DFT results

Compound; Theory; Remark; Activation energy including any defect formation [eV]
volume diffusion of cobalt in iridium; RPBE; the same calculation in r2SCAN missed its lab check; 3.81